First-principles data

rhombohedral AgCoS$_2$ (R$\bar{3}$m) (gap: own, wavelength: 2000, thickness: 500) was studied in r2SCAN+rVV10, where its computed height of the onset of absorption above the band gap equals 0.63 eV, its computed Kane energy of the transition across the least direct gap equals 0.50 eV, its spread of the onset of absorption between polarisations equals 0.01 eV, its absorption coefficient at 2000 nm equals 0.00 per μm and its limiting solar efficiency of a film 500 nm thick equals 10.9 %.
Within an independent-particle absorption spectrum (r2SCAN, shifted to HSE06's gap), tetragonal ZnBeS$_2$ (I$\bar{4}$2d) (gap: HSE06, wavelength: 589, thickness: 500) is found to have a computed height of the onset of absorption above the band gap of 0.64 eV, a spread of the onset of absorption between polarisations of 0.03 eV, an absorption coefficient at 589 nm of 0.00 per μm, a limiting solar efficiency of a film 500 nm thick of 0.0 % and a Abbe number of 26.1.
Within an independent-particle absorption spectrum (r2SCAN, shifted to HSE06's gap), monoclinic KSc$_2$InSe$_4$ (P2/m) (gap: HSE06, wavelength: 589, thickness: 500) is found to have a computed height of the onset of absorption above the band gap of 0.91 eV, a refractive index at 589 nm of 3.27 and a birefringence at 589 nm of 0.219.
Within an independent-particle absorption spectrum (r2SCAN+rVV10, shifted to HSE06's gap), hexagonal MoTeSe (P$\bar{6}$m2) (gap: HSE06, wavelength: 589, thickness: 500) is found to have a computed height of the onset of absorption above the band gap of 0.70 eV, a spread of the onset of absorption between polarisations of 0.26 eV, an absorption coefficient at 589 nm of 19.24 per μm, a limiting solar efficiency of a film 500 nm thick of 15.0 %, a refractive index at 589 nm of 4.42 and a birefringence at 589 nm of 0.748.
Within an independent-particle absorption spectrum (r2SCAN+rVV10, shifted to HSE06's gap), PtBr4 (I41/a) (gap: HSE06, wavelength: 589, thickness: 500) is found to have a computed height of the onset of absorption above the band gap of 0.02 eV, a spread of the onset of absorption between polarisations of 0.03 eV, an absorption coefficient at 589 nm of 0.00 per μm, a limiting solar efficiency of a film 500 nm thick of 19.7 %, a refractive index at 589 nm of 3.52 and a birefringence at 589 nm of 0.193.
Within an independent-particle absorption spectrum (r2SCAN+D4, shifted to HSE06's gap), triclinic (P$_4$S$_4$)(NH$_3$)$_2$ (P1) (gap: HSE06, wavelength: 589, thickness: 500) is found to have a computed height of the onset of absorption above the band gap of 0.34 eV, a spread of the onset of absorption between polarisations of 0.16 eV, an absorption coefficient at 589 nm of 0.00 per μm, a limiting solar efficiency of a film 500 nm thick of 1.0 %, a refractive index at 589 nm of 2.24 and a birefringence at 589 nm of 0.087.
Within an independent-particle absorption spectrum (r2SCAN+rVV10, shifted to HSE06's gap), tetragonal Pb$_2$InBr$_5$ (I4/mcm) (gap: HSE06, wavelength: 589, thickness: 500) is found to have a computed height of the onset of absorption above the band gap of 0.12 eV, a spread of the onset of absorption between polarisations of 0.19 eV, an absorption coefficient at 589 nm of 0.00 per μm, a limiting solar efficiency of a film 500 nm thick of 1.7 %, a refractive index at 589 nm of 2.57 and a birefringence at 589 nm of 0.072.
GePO2F5 (C2) (gap: HSE06, wavelength: 589, thickness: 500) was studied in an independent-particle absorption spectrum (r2SCAN, shifted to HSE06's gap), where its computed height of the onset of absorption above the band gap equals 0.19 eV, its spread of the onset of absorption between polarisations equals 0.67 eV, its absorption coefficient at 589 nm equals 0.00 per μm, its limiting solar efficiency of a film 500 nm thick equals 0.0 %, its refractive index at 589 nm equals 1.42 and its birefringence at 589 nm equals 0.037.
orthorhombic TlAgS (Pnma) (gap: HSE06, wavelength: 589, thickness: 500) was studied in an independent-particle absorption spectrum (r2SCAN, shifted to HSE06's gap), where its computed height of the onset of absorption above the band gap equals 0.24 eV, its refractive index at 589 nm equals 3.92 and its birefringence at 589 nm equals 0.183.
Within an independent-particle absorption spectrum (r2SCAN, shifted to HSE06's gap), orthorhombic K$_2$PbNi$_2$(CN)$_4$ (Fmm2) (gap: HSE06, wavelength: 589, thickness: 500) is found to have a computed height of the onset of absorption above the band gap of 0.24 eV, a spread of the onset of absorption between polarisations of 1.78 eV, an absorption coefficient at 589 nm of 35.71 per μm, a limiting solar efficiency of a film 500 nm thick of 19.2 % and a birefringence at 589 nm of 0.817.
Within an independent-particle absorption spectrum (r2SCAN+rVV10, shifted to HSE06's gap), Ra3Cd2O3S2 (R3m) (gap: HSE06, wavelength: 589, thickness: 500) is found to have a computed height of the onset of absorption above the band gap of 0.33 eV, a spread of the onset of absorption between polarisations of 0.03 eV, an absorption coefficient at 589 nm of 0.00 per μm, a limiting solar efficiency of a film 500 nm thick of 4.7 %, a refractive index at 589 nm of 2.21 and a birefringence at 589 nm of 0.145.
Within an independent-particle absorption spectrum (r2SCAN, shifted to G0W0's gap), Ba5Ta4O15 (P-3m1) (gap: G0W0, wavelength: 589, thickness: 500) is found to have a computed height of the onset of absorption above the band gap of 0.42 eV, a refractive index at 589 nm of 2.06 and a birefringence at 589 nm of 0.080.
monoclinic YTeI (C2/m) (gap: HSE06, wavelength: 589, thickness: 500) was studied in an independent-particle absorption spectrum (r2SCAN+D4, shifted to HSE06's gap), where its computed height of the onset of absorption above the band gap equals 0.44 eV, its spread of the onset of absorption between polarisations equals 0.40 eV, its absorption coefficient at 589 nm equals 0.52 per μm and its limiting solar efficiency of a film 500 nm thick equals 15.9 %.
Within r²SCAN, rock-salt SrTe (Fm-3m) (gap: own, wavelength: 450, thickness: 500) is found to have a computed height of the onset of absorption above the band gap of 0.74 eV, a computed Kane energy of the transition across the least direct gap of 4.77 eV, a refractive index at 450 nm of 2.89 and a birefringence at 450 nm of 0.000. As measured, it has a refractive index of 2.408 (at 589 nm).